DFT results

| Compound | Space group | System | Method | Directional harmonic mean hole mass ⟨1/mh*⟩⁻¹ [m_0] |
|---|---|---|---|---|
| scheelite-type O4PbW | I41/a | under 6 GPa pressure | r2SCAN+rVV10 | 1.239 |